crystal	system	method	remark	adsorption energy, defined as E(adsorbate/surface) − E(surface) − E(free adsorbate) [eV]
SiMe3(NHSiMe3) adsorbed on hydroxylated monoclinic HfO2(-111), with 2.3 terminal OH and 2.3 bridging OH per nm²	molecular adsorption, coverage 0.76 nm⁻²	RPBE-D3//r2SCAN+rVV10	not checked against measurements	-1.08
AlMe2Cl adsorbed on bare cubic TaN(100), distorted	molecular adsorption, coverage 0.65 nm⁻²	r2SCAN+rVV10	this method missed its lab check; the thin slab distorts; counts from the monomer, though the vapour can be largely dimers; the surface is metastable, as it has a lower form	-2.80